According to r2SCAN, Be3 C1 Cr3 (Fd3̄m, #227) has a density of 4.85 g/cm³, an energy above competing phases of 76 meV/atom, a cohesive energy of 4.31 eV/atom and a states at Fermi level of 0.27 per eV per atom.

According to r2SCAN+rVV10, KTi3SnSb2 (P-3m1) has a density of 5.15 g/cm³, an energy above competing phases of 94 meV/atom, a cohesive energy of 3.99 eV/atom and a states at Fermi level of 0.48 per eV per atom.

At the r2SCAN level, H2 Hf9 N10 (P1̄, #2) shows a density of 12.31 g/cm³, an energy above competing phases of 125 meV/atom, a cohesive energy of 6.85 eV/atom and a states at Fermi level of 0.19 per eV per atom.

At the r2SCAN level, Fe6 Re5 W2 (R3̄m, #166) shows a density of 15.86 g/cm³, an energy above competing phases of 111 meV/atom, a cohesive energy of 6.18 eV/atom and a states at Fermi level of 0.86 per eV per atom.

At the r2SCAN level, Zn8In3Ga5O20 (R3m) shows a density of 6.13 g/cm³, an energy above competing phases of 40 meV/atom and a cohesive energy of 4.32 eV/atom.

At the r2SCAN level, MgSO4 (Pnma) shows a density of 2.93 g/cm³, an energy above competing phases of 5 meV/atom and a cohesive energy of 4.79 eV/atom. Measurements on MgSO4 (orthorhombic, Cmcm) find a density of 2.96 g/cm³. Measurements on MgSO4 (phase not stated) find a cohesive energy of 2708.1 kJ/mol (298.15 K, atomisation enthalpy at 298 K).

According to r2SCAN+rVV10, Al1 Li3 O4 Sr1 (P1̄, #2) has a density of 3.45 g/cm³, an energy above competing phases of 1 meV/atom and a cohesive energy of 5.13 eV/atom.

At the vdW-DF3-opt2 level, PbSnSe2 (P4mm) shows a density of 7.08 g/cm³ and a states at Fermi level of 0.013 per eV per atom.

At the r2SCAN+U level, Cr1 Fe1 O5 P1 (Pnma, #62) shows a density of 4.17 g/cm³ and an energy above competing phases of 8 meV/atom.

According to r2SCAN, Al3 Ba1 Li1 N4 (P1̄, #2) has a density of 4.30 g/cm³, an energy above competing phases of 25 meV/atom and a cohesive energy of 5.02 eV/atom.

According to r2SCAN, LuNi4In (F-43m) has a density of 10.51 g/cm³, an energy above competing phases of -35 meV/atom, a cohesive energy of 4.61 eV/atom and a states at Fermi level of 0.77 per eV per atom.

At the r2SCAN level, Ga1 Nb4 S8 (R3m, #160) shows a density of 4.56 g/cm³, an energy above competing phases of 15 meV/atom and a cohesive energy of 5.20 eV/atom.

According to r2SCAN+U, F16 La16 Ni7 O24 V1 (P1, #1) has a density of 6.47 g/cm³ and an energy above competing phases of 129 meV/atom.

According to r2SCAN, Ca8Cd7As6Se6 (Cm) has a density of 5.00 g/cm³, an energy above competing phases of 33 meV/atom and a cohesive energy of 3.40 eV/atom.

According to r2SCAN, Al6 Be8 Ge2 Mg3 N16 (P3̄m1, #164) has a density of 3.51 g/cm³, an energy above competing phases of 224 meV/atom and a cohesive energy of 5.07 eV/atom.

According to r2SCAN, C1 Ge4 Mg8 Ni12 (R3m, #160) (without spin polarization) has a density of 6.00 g/cm³, a cohesive energy of 3.96 eV/atom and a states at Fermi level of 0.396 per eV per atom.